DFT results

When Sr₄CaO₅ (space group I4/m, no. 87) is calculated with N12-SX, the theoretical band gap is 4.94 eV.